1. CuAuSn (110) (F-43m), 6.4 Å slab: r2SCAN+SOC WF 4.5 eV
2. Sc3Ru2Cu (110) (P4/mmm), 9.1 Å slab: r2SCAN-L WF 3.9 eV
3. ThCd2 (P6/mmm), (11-20) surface, 5.0 Å film: GGA-PBEsol WF 4.0 eV
4. Mn3Ga4 (10-11) (R-3m), 7.1 Å slab: HISS WF 4.1 eV